crystal & system & method & remark & quadrupole coupling C_Q of ¹⁷O [MHz] \\
\hline
a-InGaZnO4 at a low density of 5.53 g/cm³ & O atom (bonded to 2 In, 1 Ga and 1 Zn; 2.62 Å from the defect) at interstitial H (charge -1; as a hydroxyl; nearest metals Zn at 2.4 Å, Ga at 2.4 Å, Ga at 2.5 Å, Ga at 2.6 Å and In at 2.7 Å) & HSE06 on r2SCAN geometries & such values missed their lab check; a learned potential made the glass; metals trap two of the electrons, and in HSE06 such forms are almost never as stable as charge +1; includes a lasting rearrangement of the glass & 2.02 \\